DFT results

Within EAM (force field), Mo2Ti3 in R-3m, no. 166 is found to have an atomic volume of 16.8 Å^3/atom. Within PET-OMAD-S (machine-learned potential), AlPt2MgBa in I-4m2, no. 119 is found to have an atomic volume of 21.3 Å^3/atom. SnAlNb6 in Pm-3, no. 200 was studied in SevenNet-l3i5 (machine-learned potential), where its atomic volume equals 18.3 Å^3/atom. Within DFT-r2SCAN, Co3SiGe3 in Cm, no. 8 is found to have an atomic volume of 13.4 Å^3/atom.